Formula & Space group & Method & Result \\
\hline
intermetallic PtTi & No. 123 & PW91 & computed E$_g$ 0.0 eV \\
NbWSe4 & P-6m2 & rev-vdW-DF2 & volume 21 Å³/atom \\